According to rVV10, CBr$_{3}$F$_{3}$Ge [No. 12] (in the CCl$_{3}$F$_{3}$Ge lattice) has a conduction-band effective mass of 1.34 m0.
According to r²SCAN, HgAg$_{2}$SiOTe$_{3}$ [No. 8] has a conduction-band effective mass of 0.15 m0.
At the TM level, ZnCd$_{5}$SSe$_{5}$ [No. 156] shows a conduction-band effective mass of 0.09 m0.
At the WC level, KCs$_{2}$HSe$_{2}$O$_{8}$ [No. 12] shows a conduction-band effective mass of 0.54 m0.